According to r2SCAN+rVV10, the band of the C-O stretch of CO bonded to Ru (the higher in wavenumber of 2 such; one mode per cell) at the reacting site before the step O-Ru(C5H5)(CO)2* + H2O → O-Ru(OH)(CO)2* + CpH (earlier: RuCpEt(CO)2 binds at O-H and loses Et as C2H6) on Q³ α-cristobalite SiO$_2$(101) surface (4.9 SiOH nm⁻²) (computational cell 1.6 nm² in area) (remark: not checked against measurements) has an integrated IR absorption intensity per cell, polarised along the surface normal of 0.1 km/mol. According to rev-vdW-DF2, the band of the C-C stretch of CH bonded to two C and Rh (mixed with the skeletal bend at Rh bonded to two C and 9 Rh; the lower in wavenumber of 2 such; one mode per cell) at the reacting site before the step C5H5* + H* → CpH (earlier: CpH dissociates at a bond to H) on bare Rh(111) (1.0 nm² cell) (remark: not checked against measurements) has an integrated IR absorption intensity per cell, polarised along the surface normal of 0.8 km/mol. At the DFT-PBEsol level, the band of the rock of CH2 bonded to C and two Ru (mixed with the twist of CH2 bonded to C and two Ru; wag of CH2 bonded to C and two Ru; the 2nd highest in wavenumber of 3 such; one mode per cell) at the reacting site after the step Et* → CH2=CH2* + H* (earlier: Et is adsorbed alone) on bare Ru(0001) (1.0 nm² cell) (remark: not checked against measurements; the product may have lower forms) shows an integrated IR absorption intensity per cell, polarised along the surface normal of 0.0 km/mol. At the DFT-PBEsol level, the band of the Mo-F stretch of F bonded to Mo (mixed with the Al-F stretch of F bonded to Al and Mo; one mode per cell) at the reacting site after the step MoF6 → MoF5* + F* on pristine Al(111) (computational cell 1.1 nm² in area) (remark: not checked against measurements; the product may have lower forms) shows an integrated IR absorption intensity per cell, polarised along the surface normal of 140 km/mol. According to r2SCAN+rVV10, the band of the rock of CH3 bonded to N (mixed with the antisymmetric N-C stretch of CH3 bonded to N; the 4th highest in wavenumber of 4 such; one mode per cell) at the reacting site after the step SiMe3(NMe2) → SiMe3* + NMe2* on bare Mo(110) (1.1 nm² cell) (remark: not checked against measurements; the product may have lower forms) has an integrated IR absorption intensity per cell, polarised along the surface normal of 0.0 km/mol. According to DFT-PBEsol, the band of the symmetric Si-C stretch of CH3 bonded to Si (one mode per cell) at the reacting site after the step O-H* + SiMe3(NMe2) → O-SiMe3* + HNMe2 on hydroxylated (001) surface of monoclinic ZrO$_2$ with 7.5 bridging OH groups per nm² (computational cell 1.1 nm² in area) (remark: not checked against measurements; the product may have lower forms; rough, from few k-points) has an integrated IR absorption intensity per cell, summed over both in-plane polarisations of 1.4 km/mol. According to rev-vdW-DF2, the band of the Mo-O stretch of OH bonded to two La and Mo (one mode per cell) at the reacting site after the step O-H* + MoO2Cl2 → O-MoO2Cl* + HCl on hydroxyl-covered (0001) facet of hexagonal-phase La$_2$O$_3$ (10.0 OH/nm²) (computational cell 1.2 nm² in area) (remark: not checked against measurements; one of several forms of this termination; the product may have lower forms) has an integrated IR absorption intensity per cell, polarised along the surface normal of 0.9 km/mol. At the rev-vdW-DF2 level, the band of the antisymmetric Al-N stretch of NH bonded to three Al (2 modes per cell) at the reacting site after the step N-H* + N-Hf(NH2)3* → (N)2Hf(NH2)2* + NH3 (earlier: HfCl4 binds at N-H and loses Cl as HCl, then NH3 replaces the grafted group's Cl with NH2, releasing HCl (three times)) on AlN(10$\bar{1}$0) passivated with one NH$_2$ group on every outermost Al and one H atom on every outermost N (computational cell 0.9 nm² in area) (remark: not checked against measurements; the product may have lower forms; less sure, as it couples to atoms that were held) shows an integrated IR absorption intensity per cell, polarised along the surface normal of 1.5 km/mol. At the rev-vdW-DF2 level, the band of the symmetric Si-C stretch of CH3 bonded to Si (one mode per cell) at the reacting site before the step O-SiMe3* + Al2Me6 → O-Al2Me5* + SiMe4 (earlier: SiMe3(NMe2) binds at O-H and loses NMe2 as HNMe2) on hydroxylated α-Al$_2$O$_3$(0001) surface with 15.3 bridging OH groups per nm² (computational cell 1.4 nm² in area) (remark: not checked against measurements) shows an integrated IR absorption intensity per cell, polarised along the surface normal of 15 km/mol. According to r2SCAN+rVV10, the band of the scissor of CH2 bonded to C and Ir (one mode per cell) at the reacting site before the step ZnEt* → Zn* + Et* (earlier: ZnEt2 dissociates at its bond to Et) on pristine Ir(111) (computational cell 1.0 nm² in area) (remark: not checked against measurements; noisy force constants) has an integrated IR absorption intensity per cell, polarised along the surface normal of 0.0 km/mol. According to rev-vdW-DF2, the band of the O-H stretch of weakly hydrogen-bonded OH bonded to two Hf (one mode per cell) at the reacting site after the step O-H* + MoO2Cl2 → O-MoO2Cl* + HCl on hydroxylated (001) surface of monoclinic HfO$_2$ with 7.6 bridging OH groups per nm² (computational cell 1.1 nm² in area) (remark: not checked against measurements; the product may have lower forms) has an integrated IR absorption intensity per cell, polarised along the surface normal of 33 km/mol. At the DFT-PBEsol level, the band of the symmetric As-H stretch of AsH2 bonded to Si (mixed with the Si-H stretch of SiH bonded to three Si; one mode per cell) at the reacting site after the step AsH3(g) → AsH2* + H* (at two bonded surface atoms (bare Si and bare Si)) on otherwise H-saturated Si(110) surface (computational cell 1.3 nm² in area) (remark: not checked against measurements; the product may have lower forms) shows an integrated IR absorption intensity per cell, polarised along the surface normal of 3.4 km/mol.